Calculated properties

We ran r2SCAN+rVV10 on rescaled rev-vdW-DF2 geometries on a single Pd-for-Ti substitution 2.8 Å deep in the Si/Ti-terminated C54-TiSi2(131) slab (a < b < c setting) (remark: the same calculation in rev-vdW-DF2 missed its lab check on pure metals) and found that its substitution energy of Pd for Ti relative to bulk Pd and bulk Ti is 1.63 eV and its segregation energy ΔE_seg referenced to a like site 4.6 Å beneath the surface (negative values favour this site) is 0.28 eV.
When an O-vacancy–2H complex near the interface of an orthorhombic Hf0.5Zr0.5O2(100) layer on amorphous SiO2 (5.7 Å from interface 1 on the amorphous SiO2 side) is calculated with HSE06 (remark: one site in one model; includes a wider rearrangement of the stack; this method missed its lab check), the E_t − E_V (+2/0, o-Hf0.5Zr0.5O2) is 3.43 eV.
When interstitial H in amorphous In-Ga-Zn-O with an In:Ga:Zn atomic ratio of 5:1:6 (sample #6 (162 atoms), Fermi level at the CBM, relative to ½H2) is calculated with DD-PBE0 (remark: a learned potential made the glass; not checked against measurements), the min. E_f over sites (charge state +1) is -0.72 eV.
We ran RPBE//rev-vdW-DF2 on the reaction AlH(CH3)2* → AlH(CH3)* + CH3* on Al-terminated Al3Ta(110) precovered with 8.6 CH3O per nm² (surface cell area 1.4 nm²) (remark: the layer has a lower arrangement that the search missed; the surface itself rearranges; the layer rearranges into a higher form than its reference, and a lower one may exist; only an estimate, as no saddle converged; it binds differently on the clean surface) and found that its transition-state destabilisation relative to the clean surface, both energies referenced to the gas (positive = less stable) is 2.82 eV.